At the r²SCAN level, Li₈PtS₆ (R-3, #148) shows a formation energy per atom of -1.20 eV per atom.